Calculated properties

Compound & Space group & System & Theory & Remark & Result \\
\hline
CuZr2As4 & P-4m2 & neutral vacant Zr site (Va_Zr), 28-site supercell & r2SCAN+SOC & - & average DOS within approximately ±0.4 eV of the Fermi level 0.318 states/eV per atom \\
SnIn2ZnSb4 & I-42m & - & PET-MAD-S 1.6 (machine-learned potential) & - & arithmetic mean of the Voigt and Reuss shear moduli 21.75 GPa; E_VRH 55.76 GPa; C11 60.68 GPa; C12 32.71 GPa; C13 33.35 GPa; C33 63.82 GPa \\
W5Ta7 & Cmmm & neutral Ta-on-W antisite defect (Ta_W) (next to 8 Ta), 24-atom supercell, W-rich conditions & PET-OMat-S (machine-learned potential) & - & energy of formation 0.40 eV \\
CoCr3Nb2 & R-3m & substitutional Cu on the Co site (Cu_Co), substitution level 1/4 & r²SCAN & - & unit-cell edge length a 4.744 Å; unit-cell parameter c 12.41 Å; average distance from the dopant site to its 6 nearest neighbors 2.500 Å; volume change per atom 0.444 % \\
ordered Ba0.5Ca1.5LaNbO6 & Pm & - & revM11 & - & theoretical band gap 10.58 eV \\
Sn3Ru2Ti3(10-10) surface & P-62m & 12.6 Å thick film & AM05 & - & average DOS within approximately ±0.2 eV of the Fermi level 0.664 states/eV per atom \\
Zn5AuNi6 & P2/m & neutral vacant Zn site (Va_Zn) (next to 2 Au, 8 Ni and 2 Zn), 24-site supercell & optB86b-vdW & - & average DOS within approximately ±0.4 eV of the Fermi level 0.611 states/eV per atom \\
Ge2Si5C & Amm2 & neutral vacant Si site (Va_Si) (site 3 of 4), pure-element reservoirs, 32-atom supercell & GGA-PBEsol & - & energy of formation 1.09 eV \\
RuRhAl12 & Amm2 & neutral Rh-on-Al antisite (next to 10 Al and 1 Ru), 28-atom cell & r²SCAN & - & average outward displacement of the defect's nearest neighbors -0.093 Å; maximum displacement of a host atom from its unrelaxed position 0.297 Å \\
Hf2BN(100) surface & Cmcm & 8.3 Å thick film & GGA-PBEsol & doubtful & average DOS within approximately ±0.2 eV of the Fermi level 0.486 states/eV per atom \\
AuAg4 & I4/m & (110) surface, 4.5 Å film & GGA-PBEsol & - & surface energy γ 1.20 J/m2 \\
GeP & R3m & free-standing 2D crystal, 2-layer & HSE06+D3(BJ) & doubtful & E_vac − E_VBM 5.61 eV \\